Computed values

## (100) In4GaSb5 surface [Imm2, No. 44], 9.1 Å thick layer
WC results
remark: doubtful: it includes the strain energy of another functional's geometry
surface energy per unit area: 0.46 J/m^2

## RuNiSi4 [P4/mmm], (101) surface, 6.4 Å film
r²SCAN results
remark: doubtful: it includes the strain energy of another functional's geometry
surface energy per unit area: 1.20 J/m^2

## (001) B20 manganese monogermanide surface, 9.5 Å thick layer
GGA-PBEsol results
remark: doubtful: it includes the strain energy of another functional's geometry
surface energy per unit area: 1.72 J/m^2

## ZrTiO4 (zirconium titanate) [C2/m, No. 12], (001) facet, 14.4 Å thick layer
GGA-PBEsol results
surface energy per unit area: 1.33 J/m^2

## (010) ZrTiSi4 surface [Amm2, No. 38], 5.4 Å thick layer
DFT-LDA results
surface energy per unit area: 2.33 J/m^2

## (10-10) HfTi2N3 surface [P-3m1, No. 164], 10.6 Å thick layer
vdW-DF results
remark: doubtful: it includes the strain energy of another functional's geometry
surface energy per unit area: 2.53 J/m^2

## InBi (indium bismuthide) [P4/nmm, No. 129], (100) facet, 7.4 Å thick layer
GGA-PBEsol results
remark: doubtful: it includes the strain energy of another functional's geometry
surface energy per unit area: 0.49 J/m^2

## (10-10) Zr2NbC2N surface [P-3m1, No. 164], 5.6 Å thick layer
GGA-PBEsol results
surface energy per unit area: 3.56 J/m^2

## TiNbN2 [P-6m2], (11-20) surface, 4.4 Å film
SevenNet-0 (machine-learned potential) results
surface energy per unit area: 2.40 J/m^2

## GaBAsSb [R3m], (11-20) surface, 5.7 Å film
PBE+D3(BJ) results
remark: doubtful: it includes the strain energy of another functional's geometry
surface energy per unit area: 1.00 J/m^2

## GaAl4As5 [Imm2], (100) surface, 4.0 Å film
GGA-PBEsol results
surface energy per unit area: 0.66 J/m^2

## (11-20) Pb4SnS2Se3 surface [R-3m, No. 166], 6.5 Å thick layer
SevenNet-0 (machine-learned potential) results
surface energy per unit area: 0.36 J/m^2